Compound, Space group, System, Functional, Remark, Result
pristine C54 TiSi2(001), -, "S atom (bonded to 2 Si and 2 Ti of the surface) of adsorbed atomic S, coverage 0.64 per nm²", PBEsol ΔSCF on r2SCAN+rVV10 geometries, "not checked against measurements; the thin slab distorts; the surface is metastable, as it has a lower form", work-function-corrected S 2p3/2 binding energy shift vs. S with 2 bonded H neighbours in H2S vapour (Φ of the adsorbate-free surface added) -3.81 eV
monoclinic ZrO2, P2_1/c, "Mg–Nb complex (Mg_Zr–Nb_Zr), charge -2, spin 1/2, about C1 symmetry, nucleus: O with 3 Zr at 2.15 to 2.26 Å and 1 Nb at 2.21 Å, 2.21 Å from the atom with the most spin", DD-PBE0 on HSE06 geometries, -, ¹⁷O isotropic hyperfine coupling constant 1.20 MHz; anisotropic ¹⁷O hyperfine coupling constant b (A∥ = a + 2b) -2.84 MHz; ¹⁷O NQCC -0.89 MHz; Voronoi atomic spin population ρ 0.027 electrons